Simulation summary

Task: estimate the HISS+SOC result for SnRaF6 (space group R-3).
Answer: calculated bandgap energy 8.7 eV

Q: What does DFT-PBEsol give for AlB2P2As (100) (space group C2) (15.4 Å slab)?
A: The calculated bandgap energy is 0.4 eV.

Q: What does hybrid DFT (HSE06) give for Al3NiRu2 (110) (space group P4/mmm) (8.4 Å slab)?
A: The calculated bandgap energy is 0.0 eV.

Task: estimate the DFT (r2SCAN) result for AgLiTl2Br2Cl2 (space group Pmm2).
Answer: calculated bandgap energy 2.1 eV

Task: estimate the DFT (r2SCAN) result for FeF2 (110) (space group C2/m) (3.7 Å slab) (remark: not the ground state).
Answer: calculated bandgap energy 0.2 eV

Task: estimate the hybrid DFT (HSE06) result for ZrTl2Br6 (110) (space group C2/m) (11.9 Å slab) (remark: doubtful: the cells may differ in a second way, such as a distortion that only some of them made, so their differences needn't come from the stated change).
Answer: calculated bandgap energy 3.8 eV

Task: estimate the DFT (r2SCAN) result for the (001) surface of MnCo8 (space group I4/mmm) (5.2 Å film).
Answer: calculated bandgap energy 0.0 eV

Task: estimate the DFT (r2SCAN) result for Ru3HfC (space group R-3m).
Answer: calculated bandgap energy 0.0 eV